RPBE on r²SCAN geometries run on CTa2 [P-3m1], Hf impurity, chemical potentials bounded by the elemental phases or spontaneous vacancy formation, competing compounds not considered (remark: the same calculation in r2SCAN missed its lab check) finished: equilibrium activation energy of diffusion by Ta vacancies, from its most stable site (Ta-rich) = 8.30 eV, equilibrium activation energy of diffusion by Ta vacancies, from its most stable site (C-rich) = 7.31 eV